ordered In0.5Al0.5P0.5As0.5 [R3m], (0001) plane strained biaxially by +3%, remaining dimensions unchanged by PET-OMat-S (machine-learned potential) (remark: without LO-TO splitting) → highest-frequency Γ mode without LO–TO splitting 335 cm^-1